a mean-field microkinetic model on rev-vdW-DF2 (worse than guessing on published processes) run on thermal ALD of Ru on Ru(0001) from Ru(cymene)(tmm), then O3, then H2, doses: 10 Pa for 2 s then 100 Pa for 10 s then 100 Pa for 10 s, with 5 s purges, cymene: p-cymene, tmm: trimethylenemethane (remark: this model missed its lab check; the model has no sink for the precursor's carbon, so any that stays limits growth; no growth of Ru, with solid RuO2 favoured; that may be false, as this functional puts deposition too far uphill) finished: net Ru GPC at 100 °C = 0.00 atoms/nm²